According to HSE06, a C vacancy with added 4 H near the interface of nitrided SiO2 on the polar faces of 4H-SiC (d = 3.8 Å into 4H-SiC, interface 1, 4H-SiC (0001) (Si face)/nitrided SiO$_{2}$) (remark: one site in one model; shallow levels aren't counted) has a stable charge with the Fermi level at the VBM of 4H-SiC of 2 e and a stable charge with the Fermi level at the CBM of 4H-SiC of 0.00 e.

At the r2SCAN on r2SCAN+rVV10 geometries level, a free-standing (011) film of 8 cation layers cut from polar orthorhombic (Pca21) ZrO2 (polar axis c, with 1 H2O taken up on each face per 38 Å² cell) (remark: the same calculation in r2SCAN+rVV10 missed its lab check; includes the effect of the field from its faces' net charge; the bare film is only metastable; it may have no barrier to the lower form; only metastable) shows an energy change from the bare film (per H2O taken up, negative if favorable) of -1.825 eV.

At the PBEsol on HSE06 geometries level, a C$_\text{Si}$-B$_\text{Si}$ pair in 4H-silicon carbide in P6$_{3}$mc, No. 186 (4H polytype, charge 0, spin 1/2, on the quasi-cubic site of Si and the quasi-cubic site of Si, about C1 symmetry, nucleus: Si with 4 C at 1.86 to 1.92 Å, 1.92 Å from the atom with the most spin) shows a net spin on the atom (in its Voronoi cell) of 0.015 electrons.

According to HSE06 on r2SCAN geometries, a Zn atom (bonded to 3 O; to 4 O without the defect; 3.37 Å from the defect) at an O vacancy holding one H (charge -1; as H on metal; the missing O was bonded to 1 In, 1 Ga and 1 Zn; nearest metals Ga at 1.7 Å, In at 2.2 Å, Zn at 2.4 Å, Zn at 3.1 Å and Zn at 3.2 Å) in amorphous phase of In-Ga-Zn-O with 1:1:2 cation stoichiometry (remark: such values missed their lab check; a learned potential made the glass; it may ionize in a larger cell; metals trap two of the electrons, and in HSE06 such forms are almost never as stable as charge +1) has a quadrupole coupling C_Q of ⁶⁷Zn of -11.7 MHz.

At the r2SCAN with a full core hole level, an O atom (neighbours Ga at 1.80 Å (which has 4 O), Zn at 2.03 Å (4 O), Zn at 2.06 Å (5 O), Zn at 2.14 Å (4 O)) in amorphous Ga-Zn-O with Ga:Zn = 2:1 (pristine, quenched model 2, 1 eV broadening, energies calibrated against the measured ZnO peak) (remark: such values missed their lab check; a learned potential made the glass) shows an onset of the O K-edge absorption (where the cross-section reaches 0.25 Mb) of 531.88 eV, a centroid of the O K-edge absorption (over 528 to 548 eV) of 538.53 eV, a peak energy of the O K-edge absorption (1st of 3 peaks) of 535.9 eV, a peak energy of the O K-edge absorption (2nd of 3 peaks) of 538.0 eV and a peak energy of the O K-edge absorption (3rd of 3 peaks) of 546.5 eV.

At the rev-vdW-DF2 level, the band of the skeletal bend at O bonded to Al, C and Ga (mixed with the Al-O stretch of O bonded to Al, C and Ga; one mode per cell) at the reacting site before the step O-AlMe(OiPr)* + H2O → O-Al(OH)(OiPr)* + CH4 (earlier: AlMe2(OiPr) monomer binds at O-H and loses Me as CH4) on amorphous InGaZnO$_{4}$ with 6.9 OH/nm² (slab model with a cell area of 1.2 nm²) (remark: not checked against measurements; one small patch, and a learned potential made the glass) shows an infrared intensity (per cell, field normal to the surface) of 0.0 km/mol.

According to r2SCAN + one-dimensional multiphonon theory with HSE06 coupling, a Li$_\text{i}$-Pt$_\text{Si}$ pair in silicon (total magnetic moment 0 μB for q = +1 and 1 μB for q = 0) (remark: the spin is unsure; from an extrapolated curve; other routes probably dominate; such values missed their lab check badly, and real capture can be far faster) has a direct multiphonon capture cross-section at 300 K (electron capture at charge +1) of 1.7e-20 cm².

At the HSE06 ΔSCF on r2SCAN+rVV10 geometries level, a Cu atom (in CuH3N2; bonded to N, and to O of the surface) of the adsorbed product of the step O-Cu(hfac)* + N2H4 → O-Cu(NHNH2)* + Hhfac (earlier: Cu(hfac)2 binds at O-H and loses hfac as Hhfac) on α-cristobalite SiO$_{2}$(101) slab with single (Q3) silanols at a coverage of 4.9 nm⁻² (areal coverage of 0.61 per square nanometer) (remark: its lab check passed, but had no case like this; its calibration, in a metal, may not carry over; the product may have lower forms; less sure for a transition metal in a compound) shows a core-level Cu 2p3/2 binding energy (from the vacuum level of the adsorbate-free surface, calibrated to one measured line) of 939.22 eV.

At the r2SCAN ΔSCF on r2SCAN+rVV10 geometries level, an N atom (bonded to 2 C and Hf, and to Ta of the surface; N-C 1.47 Å, N-Hf 2.29 Å, N-surface Ta 2.30 Å; one of 2 alike) of intact adsorbed Hf(NMe2)4 on bare cubic TaN(100), distorted (coverage 0.65 per nm²) (remark: not checked against measurements; the thin slab distorts; the surface is metastable, as it has a lower form; the slab is probably too thin, so it may be 0.4 eV off) shows an initial-state part of the N 1s shift (relative to N bonded to 2 C and Hf in gaseous Hf(NMe2)4, after adding the adsorbate-free surface's work function) of 1.46 eV.

At the ωB97M-V//ωB97X-D3(BJ) level, gaseous TiCl3(NCMe) (name: (acetonitrile)trichlorotitanium) (remark: not checked against measurements) shows an adiabatic electron affinity (the anion is rearranged) of 2.20 eV.

At the r2SCAN level, the L12 Al3Sc(111) / 4 atomic planes of Mo2N (fcc metal with ordered N in half of its octahedral holes)(001) / L12 Al3Sc(111) junction (listed from the bottom up, matched at 3:5:3 surface cells, strained by up to 2.6%, close-packed rows parallel, the two leads twinned) (remark: an idealized interface) shows an interlayer spacing (between the lower Al3Sc and the Mo2N) of 2.40 Å, a shortest Al-N distance (between the lower Al3Sc and the Mo2N) of 2.04 Å, a shortest Al-Mo distance (between the lower Al3Sc and the Mo2N) of 2.67 Å, a shortest Sc-N distance (between the lower Al3Sc and the Mo2N) of 2.28 Å and a shortest Sc-Mo distance (between the lower Al3Sc and the Mo2N) of 2.93 Å.

According to r2SCAN ΔSCF on r2SCAN+rVV10 geometries, a surface Ti atom (bonded to 5 O, and to N of the adsorbate; 1.6 Å below the adsorbate-free surface's top heavy atom) beside intact adsorbed trisilylamine on hydroxylated anatase TiO$_{2}$(001) slab with 4.7 terminally bound OH per nm² of surface (areal coverage of 0.78 per square nanometer) (remark: its lab check passed, but had no case like this; the real surface's full reconstruction is left out; its calibration, in a metal, may not carry over; less sure for a transition metal in a compound) has a core-level Ti 2p3/2 binding energy (from the vacuum level of the adsorbate-free surface, calibrated to one measured line) of 463.40 eV.

At the r2SCAN+rVV10 level, perovskite CaTiO$_{3}$ with 2 Ca replaced by Bi and 2 Ti by Sc in a supercell of 8 formula units (P1, one SQS, σ$_{ij}$ = 0, pseudocubic frame with a ≤ b ≤ c) (remark: not checked against measurements; the perovskite cell's tilts and polarity may come from its cation order; includes local shifts around the defects) shows a mean polar displacement of Ti along a of 0.000 Å, a mean polar displacement of Ti along b of 0.060 Å and a mean polar displacement of Ti along c of 0.009 Å.

At the rev-vdW-DF2 level, an ordered monolayer of the carboxylic acid C13H23F3O2 (R-COOH → RCOO* + H*, R = 12,12,12-trifluorododecyl, H* on a surface anion) on bare AlN(10-10) (3.24 molecules per nm², 1 per cell) (remark: this kind of calculation missed its lab check; such tilts were far too large) shows a tilt of the tails from the surface normal of 52 degrees.

At the PBEsol ΔSCF on r2SCAN+rVV10 geometries level, a B atom (in B2H6; bonded to 3 H, and to O of the surface) of reacted B2H6 (rearranged) on fluorinated monoclinic HfO2(001), with 7.6 bridging F per nm² (coverage 0.95 per nm²) (remark: not checked against measurements; one of several forms of this termination; the surface is metastable, as it has a lower form; other products may be lower) shows a core-level B 1s binding-energy shift (relative to B bonded to 4 H and B in gaseous B2H6) of -1.54 eV.

At the PBE0-D3(BJ)/SMD//B3LYP-D4 level, SiGe etching by aqueous OH⁻ plus N(CH$_{3}$)$_{4}$⁺ (cluster Ge(SiH$_{3}$)$_{3}$-SiH$_{3}$, Ge-Si bond broken) (reactants plus 3 explicit H2O, preformed etchant complex conc. 1 M, direct non-adduct route) (remark: this method missed its lab check; in ωB97M-V/SMD it lies below a neighboring minimum, so is no barrier from that side) shows a Gibbs energy of the first transition state relative to the separated reactants (Ge-O forms and Ge-Si breaks, 25 °C) of 117.9 kJ/mol.

At the HSE06-D3(BJ)//r2SCAN+rVV10 level, the reaction Mg(CNCH3)* + 2 Cl* → Mg vacancy + MgCl2(CNCH3)(g) at a top Mg atom (originally bonded to 5 Cl) on MgCl$_{2}$(10$\bar{1}$4) surface (in-plane supercell area: 1.56 nm2) (remark: not checked against measurements) shows a desorption energy of the etch product of 3.27 eV.

At the DD-PBE0 + transition-state theory with r2SCAN prefactors level, a single H trapped at an O vacancy in amorphous In–La–O with an In:La cation ratio of 5:1 (mean of the values at the individual sites) (remark: a learned potential made the glass; not checked against measurements; in r2SCAN it would probably ionise first at some sites) shows a log10 of the lowest-barrier hop's rate per second (charge +1, H moves among the metals, at 100 °C) of -17.3, a log10 of the lowest-barrier hop's rate per second (charge +1, H moves among the metals, at 250 °C) of -8.5 and a log10 of the lowest-barrier hop's rate per second (charge +1, H moves among the metals, at 400 °C) of -3.6.

At the HSE06 level, F on O's site next to Ga on Mg's site in MgO in Fm-3m (charge +1, spin 1/2, about C4v symmetry, nucleus: O with 5 Mg at 2.09 to 2.13 Å and 1 Ga at 2.15 Å, 2.15 Å from the atom with the most spin, mean of 4 alike) (remark: this charge is never the stable one) shows a principal ¹⁷O hyperfine value (smallest in size) of -94.8 MHz, a principal ¹⁷O hyperfine value (middle in size) of -94.8 MHz, a principal ¹⁷O hyperfine value (largest in size) of -133 MHz and a core-polarization part of the isotropic ¹⁷O hyperfine coupling of 8.89 MHz.

At the harmonic transition-state theory on optB88-vdW//rev-vdW-DF2 level, CH$_{3}$CH$_{2}$OH* → CH$_{3}$CH$_{2}$O* + H* on Mo(110) precovered with 2.9 (CH$_{3}$)$_{3}$CN/nm² (periodic surface cell of 1.75 square nanometres) (remark: the same calculation in rev-vdW-DF2 missed its lab check on clean surfaces' barriers; any barrier to entering the layer is left out) shows a log10 of the reaction probability per collision from the gas (300 °C, if the layer doesn't block it) of -1.1.

At the r2SCAN-D4//ωB97X-D3(BJ) level, the pre-reaction complex of the gas-phase protolysis Al(C$_{2}$H$_{5}$)(OH)$_{2}$ + H$_{2}$O → Al(OH)$_{3}$ + C$_{2}$H$_{6}$ (S = 0) (remark: not checked against measurements) shows an enthalpy at 298 K relative to the separated reactants of -82.2 kJ/mol.

At the r2SCAN+rVV10 level, the band of the antisymmetric Sn-O stretch of O bonded to Mo and three Sn (the higher in wavenumber of 2 such; one mode per cell) at the reacting site after the step MoO2Cl2 → MoO2Cl* + Cl* on bare rutile SnO2(110) (1.3 nm² cell) (remark: such values missed their lab check in r2SCAN+rVV10; the product may have lower forms; less sure, as it couples to atoms that were held) shows a harmonic wavenumber of 634 cm-1.

At the HSE06 level, a-In-Zn-O (In:Zn = 1:3) containing an H_i defect (remark: a learned potential made the glass; the activation energy is too high, to judge by measurements) shows a standard deviation over samples of the long-range migration barrier from the deepest site (charge +1) of 0.18 eV.

At the r2SCAN with HSE06 band edges level, the point defect Ca$_\text{Y}$ in YAG (YAG) in Ia$\bar{3}$d, No. 230 (remark: a further charge may be stable; this method missed its lab check) shows a highest stable charge of 0.00 e and a lowest stable charge of -1 e.

At the r2SCAN+rVV10 level, a onefold-coordinated O atom bonded to a single Si near the interface of amorphous SiO$_{2}$ on monolayer MoS$_{2}$ (0.5 Å into the a-SiO$_{2}$ from interface 1) (remark: one site in one model; includes a wider rearrangement of the stack; the same calculation in HSE06 missed its lab check) shows a transition level above valence band of monolayer MoS2 (+1/-1) of 0.73 eV.

According to ωB97X-D3(BJ), the pre-reaction complex of the gas-phase oxidative addition Mo(CO)5 + HBr → MoHBr(CO)5 (2S+1 = 1) has a Br-H distance (bond that the reaction breaks) of 1.43 Å, a Br-H Mayer bond order (bond that the reaction breaks) of 0.95, a Mo-Br distance (bond that the reaction forms) of 2.72 Å, a Mo-Br Mayer bond order (bond that the reaction forms) of 0.39, a Mo-H distance (bond that the reaction forms) of 3.36 Å and a Mo-H Mayer bond order (bond that the reaction forms) of 0.00.

According to r2SCAN molecular dynamics, the recoil ejection of CuH from the surface of initially bare Cu(111), then modified (added H: 4.6 per nm²) (kick along the outward normal to the group CuH as a whole with ligands that it shared with its neighbours, which has 9 Cu-Cu, 1 Cu-H and 2 H-Cu bonds to the surface and whose Cu lies 0.91 Å below the highest atom, 0.66 nm² cell at 0 K, one trajectory after a recoil of 5.276 eV) has a gain in potential energy (at 13.99 fs) of 0.28 eV, a gain in potential energy (at 27.17 fs) of 0.78 eV, a gain in potential energy (at 40.34 fs) of 1.45 eV, a gain in potential energy (at 57.94 fs) of 2.44 eV, a gain in potential energy (at 75.54 fs) of 3.40 eV and a gain in potential energy (at 102.15 fs) of 4.20 eV.

According to PBEsol, the band of the bend of OH bonded to two Al (the 3rd highest in wavenumber of 3 such; 2 modes per cell) at the reacting site before the step Ru(dmbd)(CO)3 → Ru(dmbd)(CO)2* + CO (dmbd = 2,3-dimethylbutadiene) on (0001)-oriented α-Al$_{2}$O$_{3}$ with a hydroxylated surface (15.3 bridging OH sites/nm²) (slab model with a cell area of 1.4 nm²) (remark: not checked against measurements; less sure, as it couples to atoms that were held) has an infrared intensity (per cell, field normal to the surface) of 10 km/mol.

At the harmonic transition-state theory on r2SCAN+rVV10//rev-vdW-DF2 level, the reaction Pt(CH3)2(CO)2* → Pt(CH3)(CO)2* + CH3* on Si-terminated PtSi(011) (axes b < a < c) precovered with 15.8 Si per nm² (periodic surface cell of 1.58 square nanometres) (remark: the same calculation in rev-vdW-DF2 missed its lab check on clean surfaces' barriers; the surface itself rearranges; the barrier may be too high, as the path starts above the reactants' lowest state; the search may have missed a lower arrangement of the layer; may be too fast, as any rise to the separated fragments isn't counted) shows a log10 of the forward rate constant in s⁻¹ (200 °C) of 5.0, a log10 of the forward rate constant in s⁻¹ (300 °C) of 6.1 and a log10 of the forward rate constant in s⁻¹ (400 °C) of 6.9.

At the r2SCAN+rVV10 level, the reaction NiCl2(CO)* + CO(g) → NiCl2(CO)2* at a top Ni atom (originally bonded to 5 O) on clean (100) surface of NiO (in-plane supercell area: 1.38 nm2) (remark: not checked against measurements; a state may be metastable; another spin state is close in energy; electrons also move or pair) shows a reaction energy of the ligand's uptake of -0.56 eV.

According to PBEsol on r2SCAN geometries, In migration by the vacancy mechanism in Mo3Al in Pm-3n (on Mo's site, paired with a vacancy of Mo) (remark: not checked against measurements) has a solute-vacancy binding energy (positive if they attract) of 1.64 eV.

At the LDA level, antipolar Pbca-ZrO$_{2}$ with 3.12% of the host cations replaced by zinc and 3.12% by molybdenum (no applied stress, one SQS realization with cell contents Zr$_{30}$ZnMoO$_{64}$) (remark: not checked against measurements) shows a shortest edge of the pseudocubic cell of 4.977 Å, a middle edge of the pseudocubic cell of 5.025 Å and a longest edge of the pseudocubic cell of 5.198 Å.